We ran TPSS on nitrogen incorporated on the oxygen sublattice (N(O)) in SrCu2O2 in I41/amd, #141 (12.5% N) and found that its total magnetic moment per cell is 1 μ_B and its maximum spin magnetic moment on a single atom is 0.284 μ_B.

When the (110) MnFe surface in Pm-3m, #221 (9.7 Å film) is calculated with DFT-LDA (remark: doubtful), the E_vac − EF is 5.2 eV.

We ran mBJ on K3BiS4 in Cmc21, #36 and found that its directional harmonic mean hole mass ⟨1/mh*⟩⁻¹ is 1.808 m₀.

We ran DFT-LDA on Ga4N3As in P3m1, #156 and found that its DOS near EF (about ±0.4 eV) is 0.133 states/eV per atom.

When CoAgGe2 in Pmc21, #26 is calculated with GGA-PBEsol, the ΔHf is -0.1 eV per atom.

We ran GGA-PBEsol on the (100) ScAlO3 surface in C2/m, #12 (12.3 Å film) and found that its E_vac − E_VBM is 6.5 eV.

When NiAl2O4 in Fd-3m is calculated with revPBE (remark: doubtful), the DOS near EF (about ±0.4 eV) is 0.415 states/eV per atom and the spin polarisation of the electronic states near the Fermi level is -99.99 %.

We ran MACE-MPA-0+D3(BJ) (machine-learned potential) on a neutral oxygen monovacancy (V(O)) (site 3 of 6) in K3TaNb2O9 in P4mm, #99 (30-atom cell, from the pure elements) and found that its E_form is 5.0 eV.

We ran r2SCAN+rVV10 on Hf2SeTe3 in P3m1, #156 and found that its DOS near EF (about ±0.4 eV) is 0.218 states/eV per atom.

We ran GGA-PBE on arsenic incorporated on the selenium sublattice (As(Se)) (site 2 of 6) in MgCd2Se3 in P3m1, #156 (1 in 18) and found that its cell length a is 4.329 Å, its c-axis lattice parameter is 21.31 Å, its average nearest-neighbor distance at the 4-coordinate dopant site is 2.627 Å and its lattice volume change on a per-atom basis is -0.086 %.

We ran GGA-PBE on the (11-20) InAl2AsSb2 surface in P3m1, #156 (4.4 Å film) and found that its CBM depth below vacuum is 3.7 eV.

We ran GGA-PBE on the (001) TaNb2C3 surface in I4/mmm, #139 (6.7 Å film) and found that its E_vac − EF is 3.4 eV.

We ran GGA-PBE on the (110) surface of Fe2CoNi in P4/mmm (6.2 Å film) and found that its E_vac − EF is 4.8 eV.

We ran PBE+D3(BJ) on cadmium incorporated on the indium sublattice (Cd(In)) (site 1 of 2) in InGa2N3 in Cm, #8 (1 in 4) (remark: doubtful) and found that its total magnetic moment per cell is 0.146 μ_B and its maximum spin magnetic moment on a single atom is 0.071 μ_B.

When hcp Co in P63/mmc, #194 is calculated with GGA-PBE, the magnetic moment per atom is 1.6 Bohr magnetons per atom. Experimentally, it has a saturation moment per atom of 1.73 μB (bulk value).

When Fe4Ni3PdB8 in Cm is calculated with revPBE (remark: doubtful), the DOS near EF (about ±0.4 eV) is 0.469 states/eV per atom.